When Li3FeSi2O7 [P2_1] is calculated with r2SCAN, the crystal density is 2.83 g cm⁻³, the decomposition energy ΔEd (compound minus competing phases) is 78 meV per atom and the cohesive energy is 5.46 eV/atom.
When MnFeB [C2/m] is calculated with r2SCAN, the crystal density is 7.14 g cm⁻³, the decomposition energy ΔEd (compound minus competing phases) is 88 meV per atom, the cohesive energy is 4.92 eV/atom and the density of states at the Fermi level is 0.39 per eV per atom.
We ran r2SCAN on zinc-blende GaP and found that its crystal density is 4.13 g cm⁻³, its decomposition energy ΔEd (compound minus competing phases) is -459 meV per atom and its cohesive energy is 3.64 eV/atom. When it is measured, the density is 4130 kg/m³ (cubic -43m) and the cohesive energy is 697 kJ/mol (heats of formation).
When V2Ru3In [P-3m1] is calculated with r2SCAN, the crystal density is 9.99 g cm⁻³, the decomposition energy ΔEd (compound minus competing phases) is 71 meV per atom, the cohesive energy is 5.34 eV/atom and the density of states at the Fermi level is 0.72 per eV per atom.
We ran r2SCAN on ZrRh3Ge2 [P6_3/mmc] and found that its crystal density is 9.87 g cm⁻³, its decomposition energy ΔEd (compound minus competing phases) is -5 meV per atom, its cohesive energy is 5.77 eV/atom and its density of states at the Fermi level is 0.29 per eV per atom.
We ran r2SCAN on HgWO4 [C2/c] and found that its crystal density is 9.07 g cm⁻³, its decomposition energy ΔEd (compound minus competing phases) is -29 meV per atom and its cohesive energy is 5.00 eV/atom. Experiment gives it a density of 9.212 g/cm³ (monoclinic).
When NaAlSe2 [I4/mcm] is calculated with r2SCAN, the crystal density is 3.73 g cm⁻³, the decomposition energy ΔEd (compound minus competing phases) is 24 meV per atom and the cohesive energy is 3.64 eV/atom.
When Zr2S3 [C2/m] is calculated with r2SCAN, the crystal density is 4.51 g cm⁻³, the decomposition energy ΔEd (compound minus competing phases) is -12 meV per atom, the cohesive energy is 5.92 eV/atom and the density of states at the Fermi level is 0.47 per eV per atom. Experiment gives Zr2S3 (cubic) a density of 4.29 g/cm³ (theoretical density).
We ran r2SCAN on LiDy6S8 [Fm-3m] and found that its crystal density is 6.27 g cm⁻³, its decomposition energy ΔEd (compound minus competing phases) is 12 meV per atom and its density of states at the Fermi level is 0.16 per eV per atom.
We ran r2SCAN on Ir2HfIn [I4/mmm] and found that its crystal density is 16.73 g cm⁻³, its decomposition energy ΔEd (compound minus competing phases) is -9 meV per atom, its cohesive energy is 6.52 eV/atom and its density of states at the Fermi level is 0.21 per eV per atom.
We ran r²SCAN+U on InGaO3 [Pnma] (spin polarisation off) and found that its crystal density is 7.35 g cm⁻³.
We ran r²SCAN+U on Ba2La2Co4O11 [Pmmm] and found that its crystal density is 6.61 g cm⁻³, its decomposition energy ΔEd (compound minus competing phases) is 18 meV per atom and its density of states at the Fermi level is 0.11 per eV per atom.
We ran r2SCAN on Sr2NBr [R-3m] and found that its crystal density is 4.55 g cm⁻³, its decomposition energy ΔEd (compound minus competing phases) is -109 meV per atom and its cohesive energy is 3.95 eV/atom.
When La2O [R-3m] is calculated with r2SCAN, the crystal density is 6.21 g cm⁻³, the decomposition energy ΔEd (compound minus competing phases) is 149 meV per atom, the cohesive energy is 5.46 eV/atom and the density of states at the Fermi level is 0.39 per eV per atom.
When AgCdInS3 [Cm] is calculated with r²SCAN+rVV10, the crystal density is 4.86 g cm⁻³, the decomposition energy ΔEd (compound minus competing phases) is 20 meV per atom and the cohesive energy is 3.34 eV/atom.
We ran r2SCAN on SrZrN2 [R-3m] and found that its crystal density is 5.89 g cm⁻³, its decomposition energy ΔEd (compound minus competing phases) is -85 meV per atom and its cohesive energy is 5.83 eV/atom.
We ran r2SCAN on NaV3O7 [C2] and found that its crystal density is 3.47 g cm⁻³, its decomposition energy ΔEd (compound minus competing phases) is 15 meV per atom and its cohesive energy is 5.74 eV/atom.
When Na6Ag7 [R-3m] is calculated with r2SCAN, the crystal density is 5.20 g cm⁻³, the decomposition energy ΔEd (compound minus competing phases) is 17 meV per atom, the cohesive energy is 2.08 eV/atom and the density of states at the Fermi level is 0.30 per eV per atom.
We ran r2SCAN on Bi3ScO6 [R-3] and found that its crystal density is 7.95 g cm⁻³, its decomposition energy ΔEd (compound minus competing phases) is 59 meV per atom and its cohesive energy is 4.66 eV/atom.
We ran r2SCAN on Sc3GaN [Pm-3m] and found that its crystal density is 4.35 g cm⁻³, its decomposition energy ΔEd (compound minus competing phases) is -83 meV per atom, its cohesive energy is 5.23 eV/atom and its density of states at the Fermi level is 0.44 per eV per atom.
When Y3GaO6 [Cmc2_1] is calculated with r2SCAN, the crystal density is 5.42 g cm⁻³, the decomposition energy ΔEd (compound minus competing phases) is 1 meV per atom and the cohesive energy is 6.67 eV/atom.
We ran r2SCAN on In2GeSe [I-42d] and found that its crystal density is 5.34 g cm⁻³, its decomposition energy ΔEd (compound minus competing phases) is 0 meV per atom and its cohesive energy is 3.14 eV/atom.
When AgMgGaTe3 [Cc] is calculated with r2SCAN, the crystal density is 5.09 g cm⁻³, the decomposition energy ΔEd (compound minus competing phases) is 23 meV per atom and the cohesive energy is 2.93 eV/atom.
We ran r2SCAN on RbDy2CuSe4 [Cmcm] and found that its crystal density is 6.25 g cm⁻³ and its decomposition energy ΔEd (compound minus competing phases) is -21 meV per atom.
When CaPt3Al2 [P6/mmm] is calculated with r2SCAN, the crystal density is 10.67 g cm⁻³, the decomposition energy ΔEd (compound minus competing phases) is 9 meV per atom, the cohesive energy is 5.50 eV/atom and the density of states at the Fermi level is 0.21 per eV per atom.
When AlSiS [Cmcm] is calculated with r2SCAN, the crystal density is 1.68 g cm⁻³, the decomposition energy ΔEd (compound minus competing phases) is 114 meV per atom and the cohesive energy is 4.31 eV/atom.
We ran r2SCAN on beta-Y2Si2O7 [C2/m] and found that its crystal density is 4.01 g cm⁻³, its decomposition energy ΔEd (compound minus competing phases) is -23 meV per atom and its cohesive energy is 6.91 eV/atom. Measurements on it find a density of 4.02 g/cm³ (β, theoretical (X-ray) density).
We ran r2SCAN on rock-salt NaF and found that its crystal density is 2.88 g cm⁻³, its decomposition energy ΔEd (compound minus competing phases) is -623 meV per atom and its cohesive energy is 3.93 eV/atom. When it is measured, the density is 2.79 g/cm³ (293 K) and the cohesive energy is 3.96 eV per atom (NaCl type).
We ran r2SCAN on Zr4TaN4 [I4/m] and found that its crystal density is 8.58 g cm⁻³, its decomposition energy ΔEd (compound minus competing phases) is 73 meV per atom, its cohesive energy is 7.21 eV/atom and its density of states at the Fermi level is 0.28 per eV per atom.
We ran r²SCAN+rVV10 on Li2AuBi [F-43m] and found that its crystal density is 9.25 g cm⁻³, its decomposition energy ΔEd (compound minus competing phases) is 24 meV per atom, its cohesive energy is 2.85 eV/atom and its density of states at the Fermi level is 0.10 per eV per atom.
We ran r²SCAN+rVV10 on Cd4TeSe3 [P-43m] and found that its crystal density is 5.66 g cm⁻³, its decomposition energy ΔEd (compound minus competing phases) is 11 meV per atom and its cohesive energy is 2.65 eV/atom.
When Hf3TiN4 [R-3m] is calculated with r2SCAN, the crystal density is 11.95 g cm⁻³, the decomposition energy ΔEd (compound minus competing phases) is 43 meV per atom, the cohesive energy is 7.25 eV/atom and the density of states at the Fermi level is 0.32 per eV per atom.